Crystal & Case & Method & Remark & Desorption energy of the volatile product [eV] \\
\hline
α-cristobalite SiO2(101) with 4.9 single silanols per nm² & reaction O-Hf(NEtMe)3* + MeNH2 → O-Hf(NHMe)(NEtMe)2* + HNEtMe (co-reactant's ligand exchange; following O-H* + Hf(NEtMe)4 → O-Hf(NEtMe)3* + HNEtMe; the grafted Hf is bonded to one O and one OH of the surface), 1.63 nm² cell & ωB97M-V//r2SCAN+rVV10 & not checked against measurements; includes a rearrangement after desorption; other bonds change too & -0.46 \\